| Formula | Space group | Case | Theory | Remark | Substitutional energy [eV] |
|---|---|---|---|---|---|
| β-Sn3N4 | #176 | O dopant on a N site (site 2 of 2), 1 in 16 | PBE+D3(BJ) | doubtful: it includes the strain energy of another functional's geometry | -2.35 |
| TiSi4C5 | #160 | P dopant on a C site (site 2 of 5), 1 in 20 | SevenNet-0 (machine-learned potential) | - | 1.34 |
| MnZrO3 | R3c | Bi substituting for Mn, 1 in 8 | DFT (PBE) | - | 3.37 |
| ZnCa2Ge3H2 | #6 | Li dopant on a Ca site (site 1 of 2), 1 in 8 | DFT (PBE) | - | 1.50 |
| LaP3O9 | #20 | N dopant on an O site (site 4 of 5), 1 in 18 | PBEsol+D3 | doubtful: it includes the strain energy of another functional's geometry | 4.93 |
| Pd2Si | P31m | Ge substituting for Si (site 2 of 2), 1 in 9 | DFT (PBEsol) | - | 0.77 |
| Y2Sc3N5 | C2/m | O substituting for N (next to 3 Sc and 3 Y), 1 in 15 | RPBE | doubtful: it includes the strain energy of another functional's geometry | -3.07 |
| InScSi2O7 | #5 | Cd dopant on an In site, 1 in 4 | DFT (PBEsol) | - | 3.03 |
| Mg2SSe | R3m | Br substituting for Se (site 1 of 2), 1 in 8 | r2SCAN meta-GGA | - | 2.16 |
| Sn6C5Ge | #156 | Al dopant on a Sn site (site 2 of 6), 1 in 18 | r2SCAN meta-GGA | - | -2.11 |
| VWNb2O8 | #10 | Se dopant on an O site (next to 2 Nb and 1 W), 1 in 16 | RPBE | doubtful: it includes the strain energy of another functional's geometry | 5.41 |
| Ge3N4 | #220 | O dopant on a N site, 1 in 16 | PBE+D3(BJ) | doubtful: it includes the strain energy of another functional's geometry | -0.51 |
| CdZn2Mg3O6 | #157 | Ga dopant on a Zn site, 1 in 6 | vdW-DF-C09 | doubtful: it includes the strain energy of another functional's geometry | -0.24 |
| GeSi7 | #1 | B dopant on a Si site (site 3 of 7), 1 in 28 | DFT (PBEsol) | - | 0.62 |
| In2Ga2AlSb5 | Cm | Hg substituting for In (site 2 of 2), 1 in 6 | PET-MAD-S 1.6 (machine-learned potential) | - | 0.77 |
| Sb2O5 | #63 | F dopant on an O site (site 3 of 3), 1 in 30 | SevenNet-l3i5+D3(BJ) (machine-learned potential) | - | -0.31 |
| rock-salt ScS | #225 | N dopant on a S site, 1 in 16 | DFT (PBEsol) | - | 0.37 |
| NbCoTe2 | - | Ni substituting for Co in a sheet, 1 in 8 | DFT (PBEsol) | - | -0.31 |
| Ga4Se3S | P3m1 | Zn substituting for Ga (site 2 of 4), 1 in 16 | SevenNet-l3i5+D3(BJ) (machine-learned potential) | - | 0.48 |
| SnSi3Ge4 | P-43m | Al substituting for Sn, 1 in 4 | PET-OMat-S (machine-learned potential) | - | -0.12 |
| Al2O3 | #160 | Cd dopant on an Al site (5-fold site), 1 in 14 | DFT (PBE) | - | 8.08 |
| SiC | #36 | P dopant on a C site (site 1 of 2), under +2% of biaxial strain in the (11-20) plane, 1 in 16 | DFT (PBEsol) | - | 2.22 |
| Nb2TaP3 | #187 | vanadium dopant on a Nb site, 1 in 8 | r2SCAN meta-GGA | doubtful: it includes the strain energy of another functional's geometry | 0.75 |
| ilmenite-type SnMgO3 | #148 | Si dopant on a Sn site, 1 in 8 | DFT (PBE) | doubtful: it includes the strain energy of another functional's geometry | -2.90 |
| BeGeP2 | #122 | B dopant on a Be site, 1 in 8 | DFT-LDA | doubtful: it includes the strain energy of another functional's geometry | 0.95 |
| GaIn2As3 | #156 | P dopant on an As site (site 2 of 6), 1 in 18 | PET-OMAD-S (machine-learned potential) | - | -0.05 |
| CoNiO2 | #166 | Cu dopant on a Co site, 1 in 7 | DFT-LDA | doubtful: it includes the strain energy of another functional's geometry | 1.90 |
| In3GaO6 | #146 | Si dopant on an In site (site 2 of 3), 1 in 12 | r2SCAN meta-GGA | - | -1.14 |
| Ga4InAlP4As2 | #8 | Se dopant on a P site (next to 1 Al and 3 Ga), 1 in 12 | DFT (PBE) | doubtful: it includes the strain energy of another functional's geometry | 0.63 |
| NbWSe4 | P-6m2 | As substituting for Se (next to 3 Nb), 1 in 16 | PET-MAD-S 1.6 (machine-learned potential) | doubtful: it includes the strain energy of another functional's geometry | 1.44 |
| TaWSe2Te2 | #156 | Cl dopant on a Se site (next to 3 W), 1 in 8 | optB88-vdW | - | 0.34 |
| Al10CoMo | #148 | Pt dopant on a Co site, 1 in 4 | DFT (PBE) | doubtful: it includes the strain energy of another functional's geometry | -0.73 |